First-principles data

We ran PBE0-D3(BJ)/SMD//B3LYP-D4 on the aqueous oxidation of the Si-Ge bond of SiH2(OH)-GeH3 (a cluster model of SiGe) by HO2⁻ (3 further explicit waters, etchant at 1 mol/L, multistep oxidation) (remark: this method missed its lab check; the change with temperature is unreliable; ωB97M-V's barriers for Ge and SiGe are far above those from measured etch rates) and found that its log10 of the pseudo-first-order Eyring rate constant per bond in s⁻¹ at 80 °C and 1 mol/L etchant is 6.6. When the aqueous cleavage of the Si-O bond of Si(CH3)(OH)2-OSiH3 (a cluster model of a low-k organosilicate) by water (helped by H2PO4⁻) (3 additional explicit H₂O, etchant at 1 mol L⁻¹, associative reaction path) is calculated with PBE0-D3(BJ)/SMD//B3LYP-D4 (remark: this method missed its lab check; the change with temperature is unreliable), the log10 of the pseudo-first-order Eyring rate constant per bond in s⁻¹ at 80 °C and 1 mol/L etchant is -0.4 and the log10 of the pseudo-first-order Eyring rate constant per bond in s⁻¹ at 160 °C and 1 mol/L etchant is 0.2. We ran r2SCAN-D4/SMD//B3LYP-D4 on Si-Si bond oxidation by H2O2 in water (silicon cluster model SiH2(OH)-SiF3) (3 more waters included explicitly, 1 mol dm⁻³ etchant, oxidation proceeds stepwise) (remark: this method missed its lab check; the change with temperature is unreliable) and found that its log10 of the pseudo-first-order Eyring rate constant per bond in s⁻¹ at 80 °C and 1 mol/L etchant is 8.8. We ran ωB97M-V/C-PCM//B3LYP-D4 on the aqueous cleavage of the Si-O bond of Si(OSiH3)F2-OSiH3 (a cluster model of SiO2) by OH⁻ with N(CH3)4⁺ (3 further explicit waters, etchant at 1 mol/L, its parts already together, associative path) (remark: this method missed its lab check; the change with temperature is unreliable) and found that its per-bond log10 TST rate (rate in s⁻¹) for 1 M preassociated etchant at T = 80 °C is 3.6. When the aqueous oxidation of the Si-Si bond of SiH(OH)-SiH2 in the ring SiH(OH)(SiH2)4 (a cluster model of amorphous silicon) by peracetic acid (3 more waters included explicitly, 1 mol dm⁻³ etchant, oxidation proceeds stepwise) is calculated with r2SCAN-D4/SMD//B3LYP-D4 (remark: this method missed its lab check; the change with temperature is unreliable), the log10 of the pseudo-first-order Eyring rate constant per bond in s⁻¹ at 80 °C and 1 mol/L etchant is 0.9. We ran LC-ωPBE-D3(BJ)/SMD//B3LYP-D4 on the aqueous-phase oxidation of SiH2F-SiH3 (a model cluster for silicon) by HO2⁻ at the Si-Si bond (3 more waters included explicitly, 1 mol dm⁻³ etchant, oxidation proceeds stepwise) (remark: this method missed its lab check; the change with temperature is unreliable) and found that its log10 of the pseudo-first-order Eyring rate constant per bond in s⁻¹ at 80 °C and 1 mol/L etchant is 5.1. When Si-C bond breaking by H3PO4 in the water-solvated Si(OH)3-CH3 cluster model of a low-permittivity organosilicate (3 more waters included explicitly, 1 mol dm⁻³ etchant, proceeds dissociatively) is calculated with LC-ωPBE-D3(BJ)/SMD//B3LYP-D4 (remark: this method missed its lab check; the change with temperature is unreliable), the log10 of the pseudo-first-order Eyring rate constant per bond in s⁻¹ at 80 °C and 1 mol/L etchant is -14.1 and the log10 of the pseudo-first-order Eyring rate constant per bond in s⁻¹ at 160 °C and 1 mol/L etchant is -11.1. When the aqueous cleavage of the Si-Si bond of SiH2(OH)-Si(GeH3)3 (a cluster model of SiGe) by HF (3 further explicit waters, etchant at 1 mol/L, associative path) is calculated with ωB97M-V/C-PCM//B3LYP-D4 (remark: this method missed its lab check; the change with temperature is unreliable), the log10 of the pseudo-first-order Eyring rate constant per bond in s⁻¹ at 80 °C and 1 mol/L etchant is 0.5. When the aqueous cleavage of the Hf-O bond of Hf(OH)3-OSi(OH)3 (a cluster model of a silicate of Hf) by water (hydrolyzed in pure water, 3 more waters included explicitly) is calculated with PBE0-D3(BJ)/SMD//B3LYP-D4 (remark: this method missed its lab check; the change with temperature is unreliable; the metal has fewer neighbors than in many solids, so may react far more easily than its film; the metal may hold too few waters; ωB97M-V's barriers on metals are below measured ones; forms with a further bridge, which can be much lower, were left out), the decadic logarithm of the Eyring–Polanyi rate per bond in s⁻¹ at 80 °C in neat water is 6.2 and the decadic logarithm of the Eyring–Polanyi rate per bond in s⁻¹ at 160 °C in neat water is 7.3. When the SiH2(GeH3)-GeH3 + ClO⁻ reaction in aqueous solution (Si–Ge bond oxidation, SiGe cluster model) (3 more waters included explicitly, 1 mol dm⁻³ etchant, oxidation proceeds stepwise) is calculated with ωB97M-V/C-PCM//B3LYP-D4 (remark: this method missed its lab check; the change with temperature is unreliable; ωB97M-V's barriers for Ge and SiGe are far above those from measured etch rates), the log10 of the pseudo-first-order Eyring rate constant per bond in s⁻¹ at 80 °C and 1 mol/L etchant is 3.3. When HF-mediated Si–N bond cleavage in the Si(NH2)F2-N(SiH3)2 cluster model of SiN_x in water (3 additional explicit H₂O, etchant at 1 mol L⁻¹, associative reaction path) is calculated with r2SCAN-D4/SMD//B3LYP-D4 (remark: this method missed its lab check; the change with temperature is unreliable; ωB97M-V's Si-N barriers are far below those from measured etch rates), the log10 of the pseudo-first-order Eyring rate constant per bond in s⁻¹ at 80 °C and 1 mol/L etchant is 6.7. We ran LC-ωPBE-D3(BJ)/SMD//B3LYP-D4 on Ge-Ge bond oxidation by ClO⁻ in water (Ge cluster model GeH2(GeH3)-GeH3) (one-step oxidation pathway at c_etchant = 1 M, model with 3 additional explicit H₂O) (remark: this method missed its lab check; the change with temperature is unreliable; ωB97M-V's barriers for Ge and SiGe are far above those from measured etch rates) and found that its log10 of the pseudo-first-order Eyring rate constant per bond in s⁻¹ at 80 °C and 1 mol/L etchant is -12.5.